Simulation summary

According to HSE06, Ca₅H₅BrCl₉ [P1] (distant pair) (remark: doubtful: it includes the strain energy of another functional's geometry) has a pair interaction energy (negative = attractive) of 0.000 eV.

According to PBEsol, SnGa₈Fr₆ [Cm] (middle pair) has a pair interaction energy (negative = attractive) of 0.065 eV.